[HSE06] CaPd4Ge2 in P42/mnm, (001) facet, 9.6 Å film: workfunction = 3.96 eV
[rVV10] C3N in Cmmm, phosphorus replacing carbon (P(C)) (site 2 of 2), 1 in 24 (remark: doubtful): c lattice constant = 6.274 Å
[r²SCAN+rVV10] CaMnFeSi2 in I-4m2: mean density of states in a window of roughly ±0.4 eV centred on EF = 0.460 states/eV per atom, spin polarization P close to the Fermi level = -15.94 %, maximum atom-resolved spin moment = 2.683 μB
[PBEsol] Ba5AuAg4 in P4/mmm, (110) facet, 5.6 Å film: E_surf = 0.43 J m⁻²
[r2SCAN] TaNbW2 in P4/mmm, (110) facet, 6.8 Å film: calculated band gap = 0.00 eV
[PBEsol] CsCdTlCl6 in P312: lowest zone-center optical phonon frequency (negative if imaginary) = 41.21 cm^-1
[HISS] Ni5Al3 in Cmmm: mean density of states in a window of roughly ±0.4 eV centred on EF = 0.282 states/eV per atom
[HSE06] orthorhombic BeSiN2 in Pna21, vanadium replacing silicon, 1 in 8: a-axis lattice constant = 5.012 Å, unit-cell parameter b = 5.753 Å, c lattice constant = 4.671 Å, ⟨d⟩ from the doped site to its 4 NNs = 1.853 Å, volumetric strain based on volume per atom = 1.639 %
[r2SCAN] Rb2GeAs2 in Ibam, S substituting for As, 1 in 12: ΔE_sub = -0.52 eV
[optB88-vdW] InBi4Te7 in P-3m1: ΔEf = -0.26 eV per atom
[PBEsol] CdZn2S3 in Imm2, (100) facet, 9.7 Å film: ionisation energy = 5.99 eV
[HSE06] HfRhAs in P-62m, (10-10) surface, 11.4 Å film: mean density of states in a window of roughly ±0.2 eV centred on EF = 0.424 states/eV per atom